Computed values

GaAlB2N4 (space group Amm2) | DFT-PBEsol | frequency of the lowest Γ-point optical mode (negative values denote imaginary frequencies) 196.7 cm-1 | average high-frequency dielectric constant 5.159 | direction-averaged n(0) 2.271
SnCdSeTe (space group Pm) | DFT-HSE06 | calculated E_gap 0.0 eV
MnFeCoPt (space group Amm2) | DFT-PBE | mean atomic volume 13 Å3/atom
HfSSe, nanosheet, uniaxially strained by +1.6% along a shortest lattice vector | MACE-MPA-0 (machine-learned potential) | ΔE vs. the undeformed cell 2.125 meV/atom | uniaxial stress (tension positive) 1.048 N/m
hexagonal WC (space group P-6m2) | MACE-MPA-0 (machine-learned potential) | heat of formation -0.1 eV/atom; vs experiment: formation enthalpy = -9.67 kcal/mol (α, 298.15 K)
InGaAsSb (space group R3m), -1.5% biaxial strain in the (0001) plane | DFT-PBE | mean atomic volume 29 Å3/atom
Ga5Al3Se6S2 (space group P3m1) | DFT (LDA) | directional harmonic mean hole mass ⟨1/mh*⟩⁻¹ 0.308 m₀
Ti2STe3 (space group P3m1) | optB88-vdW | heat of formation -0.8 eV/atom
Pt3Cu (space group P-6m2) | BLYP | density of states within about 0.2 eV of the Fermi energy 1.037 states/eV per atom | Fermi-surface average of vF 4.602 10⁵ m/s
GaCu2InO4 (space group P2/m) | DFT-PBE | mean atomic volume 13 Å3/atom
MgZnO2 (space group R-3m), (0001) in-plane biaxial strain of -1.5%, no out-of-plane cell relaxation | DFT-PBE (remark: without LO-TO splitting) | highest optical phonon frequency at Γ 539 cm-1
TaVSi4 (space group P2), (100) plane strained biaxially by -1% | PET-OMAD-S (machine-learned potential) | mean atomic volume 13 Å3/atom
rock-salt ScN (space group Fm-3m), +3.38% shear, axes [110] and [001] | DFT-PBE | density of states within about 0.2 eV of the Fermi energy 0.025 states/eV per atom
Ag2MgHgAs2S6 (space group P1) | DFT-r2SCAN | mean atomic volume 22 Å3/atom
PtPdGeSi (space group Pmc2_1), +1.6% strain along [001], no Poisson relaxation | revPBE | density of states within about 0.2 eV of the Fermi energy 0.248 states/eV per atom
Ge2MoCrTe6, nanosheet, isotropic in-plane strain of -2% | DFT-PBE | density of states within about 0.2 eV of the Fermi energy 0.239 states/eV per atom | DOS spin polarization near EF 1.85 % | maximum local spin moment 3.096 μB | ΔE vs. the undeformed cell 7.287 meV/atom | average in-plane stress (tensile positive) -1.252 N/m